## a 4-atom Mo cluster on bare monoclinic HfO2(-111), unreacted with the surface
HSE06+D3(BJ)//r²SCAN+rVV10 results
remark: the same calculation in r2SCAN+rVV10 missed its lab check; the program warned about an electronic state
energy of the heaped or upright form less the flat-lying form: 0.11 eV

## BeTa2 (I4/mcm), r2SCAN structure
PBEsol + Boltzmann transport with a constant mean free path results
remark: the same calculation in r2SCAN missed its lab check
apparent carrier density from the size of the mean Hall coefficient at 295 K: 2.51 ×10²² cm⁻³
Hall mobility at 295 K per nm of mean free path: 2.26 cm²/(V s)

## gaseous tetraethoxysilane (Si(OEt)4), O atom (bonded to C and Si; one of 4 alike), isolated molecule
PBEsol ΔSCF on r²SCAN+rVV10 geometries results
core-level O 1s binding energy (from the vacuum level, calibrated to one measured line): 537.66 eV
core-level O 1s binding-energy shift (relative to O bonded to 2 H in gaseous H2O): -2.24 eV

## amorphous InGaO_x (In/Ga = 3/1), In atom (with a share of the trapped electrons; neighbours O at 2.05, 2.12 and 2.13 Å; nearest metal In at 2.84 Å; 2.87 Å from the defect) at interstitial H (charge -1; as a hydroxyl; nearest metals In at 2.6 Å, In at 2.7 Å, In at 2.8 Å, In at 2.9 Å and In at 3.1 Å)
HSE06 on r²SCAN geometries results
remark: such values missed their lab check, which had only other elements; a learned potential made the glass; it may ionize in a larger cell; metals trap two of the electrons, and in HSE06 such forms are almost never as stable as charge +1; the sign means little, as η is near 1
quadrupole coupling C_Q of ¹¹⁵In: 200 MHz
field-gradient asymmetry η: 0.95